Simulation summary

PET-OMat-S (machine-learned potential) predicts that a free-standing 2D crystal of HfSnSeS3 (remark: doubtful: the cell and its end members may not have kept one structure) has an alloy formation energy referenced to the corresponding Sn2SeS3 and Hf2SeS3 sheets of 58.19 meV per atom.